{"compound": "L12 TaCo3", "space_group": "Pm-3m", "system": "Bi substituting for Ta, 1 in 8", "method": "rev-vdW-DF2", "density of electronic states g(E) within roughly 0.4 eV on either side of the Fermi level [states/eV per atom]": 1.127}
{"compound": "NaPdTl2F6", "space_group": "I4/mmm", "method": "optPBE-vdW", "density of electronic states g(E) within roughly 0.4 eV on either side of the Fermi level [states/eV per atom]": 0.314}